DFT results

With rev-vdW-DF2, we obtain for the reaction Ru(cymene)(chd)* → Ru(cyclo[C(CH(CH2)(CH3))CHCHC(CH3)CHCH])(chd)* + H* on Ru(10-15) precovered with 11.8 H per nm² (1.69 nm² cell, chd: 1,3-cyclohexadiene, cymene: p-cymene) (remark: this method missed its lab check on clean surfaces' barriers; the barrier may be far too high, as the path may not begin at the reactant's lowest pose) an energy of the transition state relative to the gas-phase reactant of -2.39 eV and an energy of the transition state less that on the clean surface, both relative to the gas of 2.58 eV.
Calculations on iron on the hafnium site (Fe$_\text{Hf}$) in monoclinic hafnium(IV) oxide (net charge: -2, number of unpaired electrons: 4) with r2SCAN + T-matrix (remark: not checked against measurements; the defect's scattering is probably a little low; a charged defect's resonance can depend on the cell's size; leaves out scattering by the defect's spin or reorientation; the host's anharmonic force constants fit less well than usual) yield a lowest resonant phonon-scattering frequency (sharp or broad, from the scattering phase shifts) of 7.4 THz.
With PBEsol on rescaled r2SCAN geometries, we obtain for a free-standing [0001] NW (diameter 1.24 nm) of Pd$_{2}$Si (dipalladium silicide) [P$\bar{6}$2m, #189] (30-atom Pd$_{20}$Si$_{10}$ repeat unit, axial transport at 300 K) (remark: not checked against measurements) a ballistic conductance of 4.55 G₀, a ballistic conductance per cross-sectional area of 0.295 ×10¹⁵ S/m², a ratio to the bulk's ballistic conductance per area of 0.618 and a ratio to the bulk's conductivity (at the same constant relaxation time) of 0.365.
With RPBE on r2SCAN geometries, we obtain for Ta-site Ni in amorphous Ni$_{50}$Ta$_{50}$ (mean value over the sites sampled) (remark: the same calculation in r2SCAN missed its lab check; a learned potential made the glass; only 2 sites gave a value; sites were chosen for an easy hop of the host's atom) an activation energy of the vacancy hop relative to Ta's own (barrier difference less binding) of 0.73 eV.
Calculations on an intermediate of the gas-phase protolysis Pt(CH3)2CpI + HI → Pt(CH3)CpI2 + CH4 (total spin 0, its only reacting bonds being the reactant-side Pt-C and the product-side H-C) with ωB97X-D3(BJ) yield a Pt-C distance (bond that the reaction breaks) of 2.51 Å, a Pt-C Mayer bond order (bond that the reaction breaks) of 0.36, a H-I distance (bond that the reaction breaks) of 2.83 Å, a H-I Mayer bond order (bond that the reaction breaks) of 0.12, a Pt-I distance (bond that the reaction forms) of 3.92 Å and a Pt-I Mayer bond order (bond that the reaction forms) of 0.14.
Calculations on a boron interstitial (B$_\text{i}$) in NbSi$_{2}$ (niobium disilicide) [P6$_{2}$22, #180] (B at its preferred site, with 4 Si and 4 Nb in its coordination shell) with r2SCAN meta-GGA yield a shortest B-Si distance of 2.02 Å, a shortest B-Nb distance of 2.62 Å and a distance of B from the nearest ideal Si site of 1.71 Å.
Calculations on Hf at the Σ7 (321)/[$\bar{1}$11] symmetric tilt GB in bcc Mo (1 solute atom per 0.93 nm²) with r2SCAN meta-GGA (remark: only its sign was checked against measurements) yield a Rice-Wang change in the work of separation per solute atom (negative if embrittling) (solute left where the cleavage finds it) of 0.14 eV and a change in the work of separation per area (solute left where the cleavage finds it) of 0.02 J/m².
With HSE06 hybrid DFT, we obtain for gold on the silicon site (Au$_\text{Si}$) in 3C-carborundum [F$\bar{4}$3m, #216] (3C polytype, charge -2, spin 1/2, about Cs symmetry, nucleus: C with 4 Si at 1.87 to 1.90 Å, 6.38 Å from the atom with the most spin, mean of 2 alike) an isotropic ¹³C hyperfine coupling a of 14.4 MHz, an axial ¹³C hyperfine coupling b (A∥ = a + 2b) of 1.85 MHz, a net spin on the atom (in its Voronoi cell) of 0.018 electrons, a net s spin on the atom (in its PAW sphere) of 0.002 electrons and a net p spin on the atom (in its PAW sphere) of 0.009 electrons.
With rev-vdW-DF2, we obtain for SiH$_{2}$I_ad on the Si termination of tetragonal WSi$_{2}$(112) already bearing Cl adatoms at an areal density of 8.0 nm⁻² (surface cell area 1.24 nm²) (remark: the surface itself rearranges; the layer rearranges into a higher form than its reference, and a lower one may exist; the layer has a lower arrangement that the search missed; may include a further rebuilding of the surface) a shortest bond from adsorbate Si to surface Si of 2.38 Å, a Si-H bond length within the adsorbate of 1.49 Å and a Si-I bond length within the adsorbate of 2.46 Å.
Calculations on an oxygen monovacancy next to hafnium on the indium site (V$_\text{O}$–Hf$_\text{In}$) in bixbyite diindium trioxide (on In bonded to 6 O at 2.19 Å on average, magnetization 0 μB per cell at charge +3 and 1 μB per cell at charge +2) with HSE06 hybrid DFT (remark: the pair isn't bound at some charges; such values missed their lab check) yield a relaxation energy (charge +3, from the geometry of charge +2) of 0.68 eV, a Huang Rhys factor (charge +3, from the geometry of charge +2) of 24, an effective phonon energy (charge +3, along the +3/+2 configuration coordinate) of 22 meV and an effective phonon energy (charge +2, along the +3/+2 configuration coordinate) of 15 meV.
Calculations on wurtzite GaN co-doped with Mg (8.33% of cation sites) and Ti (8.33% of cation sites) ((0001) growth plane, +2% biaxial strain, disorder represented by a single quasi-random Ga$_{40}$Mg$_{4}$Ti$_{4}$N$_{48}$ supercell) with r2SCAN+rVV10 yield a mean bond length of Ga of 1.964 Å.
With TASK, we obtain for a near-interface O dangling bond bonded to two Al for a-Al$_{2}$O$_{3}$ on 1L-WSe$_{2}$ (1.5 Å into the a-Al$_{2}$O$_{3}$ from interface 1) (remark: one site in one model; one charge is only metastable; includes a wider rearrangement of the stack; the same calculation in HSE06 missed its lab check) a transition level above valence band of monolayer WSe2 (0/-1) of -0.89 eV.
Calculations on gaseous Ni(CO)2(NCMe) (name: (acetonitrile)dicarbonylnickel) with ωB97X-D3(BJ) yield a zero-point energy of 1.730 eV.
With HSE06 + one-dimensional multiphonon theory, we obtain for F on O's site next to a vacancy of O in alpha-Al2O3 [R-3c] (net spin 0 μB at charge +1 and 1 μB at charge 0, in a metastable form at charge +1) (remark: such values missed their lab check badly, and real capture can be far faster) a direct multiphonon capture cross-section at 300 K (electron capture at charge +1) of 2.6e-14 cm², a direct multiphonon capture cross-section at 150 K (electron capture at charge +1) of 5.7e-14 cm², a direct multiphonon capture cross-section at 450 K (electron capture at charge +1) of 1.6e-14 cm², a direct multiphonon capture coefficient at 300 K (electron capture at charge +1) of 5e-07 cm³/s and an activation energy of the capture cross-section near 300 K (electron capture at charge +1) of -0.03 eV.
With rev-vdW-DF2//r2SCAN+rVV10, we obtain for GaMe3 adsorbed on bare tetragonal SrTiO3(001), TiO2-ended (adsorbed without dissociation, 0.83/nm²) (remark: not checked against measurements; the real surface's reconstruction is left out) an adsorption energy (negative if bound) of -1.17 eV.
Calculations on (methylcyclopentadienyl)trimethylplatinum on pristine tungsten (110) (adsorbed without dissociation, 0.88/nm²) with r2SCAN+rVV10 (remark: partly dissociated, with a bond stretched by over 18%; at best metastable, as a reacted form is lower in r2SCAN+rVV10) yield a deformation energy of the surface of 0.41 eV and an interaction energy of the deformed adsorbate and surface of -10.44 eV.
Calculations on the product complex of the gas-phase ligand exchange SiF3CH3 + Al(CH3)3 → SiF2(CH3)2 + Al(CH3)2F (singlet) with ωB97X-D3(BJ) yield an entropy at 298 K and 1 bar relative to the separated reactants of -154.4 J/(mol K), a F-Al distance (additional bond between the two reactants) of 2.01 Å, a F-Al Mayer bond order (additional bond between the two reactants) of 0.33 and a total Hirshfeld charge on the first reactant's atoms of -0.08 e.
With r2SCAN+rVV10, we obtain for a W atom (in F4W; bonded to 4 F, and to 2 O of the surface) of the adsorbed product of the step WF5* → WF4* + F* (earlier: WF6 dissociates at its bond to F) on clean monoclinic ZrO$_{2}$($\bar{1}$11) surface (at a coverage of 0.75/nm²) (remark: the product may have lower forms) a shortest bond length W-F of 1.84 Å, a longest bond length W-F of 2.18 Å, a shortest bond length W-O (to the surface) of 1.68 Å, a longest bond length W-O (to the surface) of 1.90 Å and a height above the adsorbate-free surface's top heavy atom of 1.7 Å.
Calculations on gaseous Co(CO)(NO)(py) (name: carbonyl(nitrosyl)(pyridine)cobalt) with ωB97M-V//ωB97X-D3(BJ) (remark: not checked against measurements; spin-contaminated) yield a vertical ionization energy of 6.48 eV, an adiabatic ionization energy of 6.20 eV, a vertical electron affinity of 0.54 eV, an adiabatic electron affinity of 0.90 eV and an anion vertical detachment energy of 1.10 eV.
With optB88-vdW on rev-vdW-DF2 geometries, we obtain for an ordered monolayer of the amine C10H6F17N (R-NH2 → RNH2*, R = 1H,1H,2H,2H-perfluorodecyl) on clean Au(111) single-crystal surface (packing density 3.43 molecules/nm², 1 per supercell) (remark: not checked against measurements; noisy by about 0.05 eV; without the herringbone reconstruction) a work function of the uncoated surface of 5.49 eV.
With PBEsol on HSE06 geometries, we obtain for an arsenic monovacancy next to magnesium on the gallium site (V$_\text{As}$–Mg$_\text{Ga}$) in zinc-blende gallium monoarsenide (charge +1, spin 1/2, about C3v symmetry, nucleus: Ga with 4 As at 2.45 to 2.46 Å, 7.8 Å from the atom with the most spin, mean of 6 alike) (remark: this charge is never the stable one; not fully relaxed; rough, as it's sensitive to the k-mesh; the isotropic part lacks core polarization) an isotropic ⁶⁹Ga hyperfine coupling a of 15.2 MHz and an axial ⁶⁹Ga hyperfine coupling b (A∥ = a + 2b) of 0.46 MHz.
With DFT (PBEsol), we obtain for the band of the skeletal bend at Al bonded to C and three O (mixed with the Ga-O stretch of O bonded to Al, Ga and Zn; the higher in wavenumber of 2 such; one mode per cell) at the reacting site before the step O-AlMe(OiPr)* + H2O → O-Al(OH)(OiPr)* + CH4 (earlier: AlMe2(OiPr) monomer binds at O-H and loses Me as CH4) on a-InGaZnO$_{4}$ surface at a coverage of 6.9 OH/nm² (cell area 1.2 nm²) (remark: not checked against measurements; one small patch, and a learned potential made the glass; less sure, as it couples to atoms that were held) an infrared intensity (per cell, field normal to the surface) of 46 km/mol.
With r2SCAN meta-GGA, we obtain for a Zn atom (neighbours O at 1.95, 1.98, 1.99 and 2.09 Å; nearest metal Zn at 2.81 Å; 2.42 Å from the defect) at interstitial H (charge +1; as a hydroxyl; nearest metals Zn at 2.4 Å, Zn at 2.5 Å, Zn at 2.5 Å, Zn at 2.6 Å and Zn at 2.6 Å) in amorphous Ga-Zn-O with Ga:Zn = 1:5 (remark: such values missed their lab check; a learned potential made the glass) a quadrupole coupling C_Q of ⁶⁷Zn of 23.3 MHz and a field-gradient asymmetry η of 0.50.
Calculations on solid Cr(C10H9)2 (C10H9 has SMILES Cc1ccc2cccc[c-]12) (crystalline molecular solid, P21/c symmetry, primitive-cell Z = 4) with r2SCAN+rVV10//rev-vdW-DF2 (remark: the same calculation in rev-vdW-DF2 missed its lab check on differences between like compounds) yield a static sublimation energy (no vibrations) of 129.8 kJ/mol and a sublimation enthalpy at 298 K (estimated as the static energy minus 2RT) of 124.9 kJ/mol.